oxygen interstitial close to the amorphous SiO2/amorphous InGaZnO4 interface, 6.2 Å into the amorphous InGaZnO4 from interface 2, bonded to 1 In + 1 O + 1 Zn at charge +2, bonded to 2 Ga + 1 In + 1 Zn at charge -2, Fermi level at the VBM of amorphous InGaZnO4, against O2 molecules; HISS (remark: one site in one model; not converged with the cell's size; an unsure charge correction; not checked against measurements); formation energy for a defect charge of +2 -2.32 eV
gas-phase reaction Al(iPr)3 → Al(iPr)2 + iPr; ωB97M-V//PBE0-D3(BJ) (remark: not checked against measurements); ΔH_diss(298 K) of the bond 304.0 kJ mol⁻¹; reaction free energy at 298 K and 1 bar 248 kJ mol⁻¹; reaction free energy at 500 K and 1 bar 208 kJ mol⁻¹; reaction free energy at 700 K and 1 bar 169 kJ mol⁻¹
adsorbate-free Pt(111), one impact of a neutral 6.8 eV Xe atom, polar angle of incidence 45°, impact parameters of 1.61 Å and 1.20 Å with respect to two first-layer Pt atoms, surface temperature 0 K; r2SCAN molecular dynamics (remark: one trajectory, not a mean); Xe projectile depth at deepest penetration (from the topmost host atom, positive downward) -1.85 Å; minimum projectile–Pt separation during the impact 2.31 Å; max. recoil KE of any Pt slab atom 0.56 eV
amorphous oxide with a metal composition of In:Ga:Zn = 2:1:1, In atom (bonded to 5 O; to 6 O without the defect; 3.25 Å from the defect) at interstitial H (charge -1; as H on metal; nearest metals In at 1.7 Å, In at 2.1 Å, Zn at 2.5 Å, In at 3.2 Å and In at 3.4 Å); DFT-r2SCAN (remark: not checked against measurements; a learned potential made the glass; usually not the lowest form at this charge; includes a lasting rearrangement of the glass; without the cell's charged background, about 0.2 eV higher per unit of positive charge; with the core hole its sign may differ); In 1s binding energy shift in the initial-state approximation, relative to the In mean in the pristine film -0.01 eV; In 1s binding energy shift without final-state effects, relative to the same atom in the absence of the defect -0.19 eV